- amorphous Ta50Si20N30 with one added Sn atom, largest interstitial voids as initial sites, relaxed, arithmetic mean over sites: PBEsol on r2SCAN geometries (remark: not checked against measurements; a learned potential made the glass) dissolution energy relative to bulk Sn 1.65 eV